Computed values

tetragonal CdGeAs₂(110) grown on tetragonal MgSiAs₂(110) | hybrid DFT (HSE06) (remark: this method missed its lab check) | valence band offset (CdGeAs₂ relative to MgSiAs₂): 0.55 eV | conduction band offset (CdGeAs₂ relative to MgSiAs₂): -0.74 eV
cubic PbS(100) grown on cubic MgO(100) | r2SCAN+rVV10 with HSE06 band edges | valence band offset (PbS relative to MgO): 1.74 eV
P63mc ZnO(10-10) on R-3c Al2O3(01-12) | r2SCAN+rVV10 with HSE06 band edges | valence band offset (ZnO relative to Al₂O₃): 1.48 eV | conduction band offset (ZnO relative to Al₂O₃): -4.19 eV; vs expt.: the interface of ZnO with Al2O3: valence band offset 0 eV (in size, ZnO is Al-doped)
cubic NbRuSb(100) grown on rhombohedral CuRhO₂(011̄2) | r2SCAN+rVV10 with HSE06 band edges | valence band offset (NbRuSb relative to CuRhO₂): 0.77 eV | conduction band offset (NbRuSb relative to CuRhO₂): -0.53 eV
F-43m CdS(100) on I-42d CdSnAs2(100), fit 3 | r2SCAN+rVV10 with dielectric-dependent hybrid r2SCAN band edges (remark: not checked against measurements) | valence band offset (CdS relative to CdSnAs₂): -1.91 eV | conduction band offset (CdS relative to CdSnAs₂): 0.51 eV
cubic CdS(110) grown on cubic CuBr(110) | r2SCAN+rVV10 with dielectric-dependent hybrid r2SCAN band edges (remark: not checked against measurements) | valence band offset (CdS relative to CuBr): -0.95 eV | conduction band offset (CdS relative to CuBr): -1.02 eV
monoclinic As₂Te₃(100) grown on orthorhombic BaH₂(001) | r2SCAN+rVV10 with HSE06 band edges | valence band offset (As₂Te₃ relative to BaH₂): 0.37 eV | conduction band offset (As₂Te₃ relative to BaH₂): -2.85 eV
cubic InP(110) grown on tetragonal CdSnP₂(110) | r2SCAN+rVV10 with dielectric-dependent hybrid r2SCAN band edges (remark: not checked against measurements) | valence band offset (InP relative to CdSnP₂): -0.07 eV | conduction band offset (InP relative to CdSnP₂): 0.18 eV